Computed values

According to r²SCAN+rVV10, the reaction O-Co(C5H5)* + N2H4 → O-Co(NHNH2)* + CpH (co-reactant's ligand exchange; following O-H* + CoCp2 → O-Co(C5H5)* + CpH; the grafted Co is bonded to one O and one OH of the surface) on α-cristobalite SiO2(101) with 4.9 single Si-OH groups per nm² (cell cross-section 1.63 nm² parallel to the surface) (remark: its electronic state is in doubt; other bonds change too; the reference surface isn't in its lowest form) has a ZPE correction to the reaction energy, separated reactants → separated products of 0.05 eV.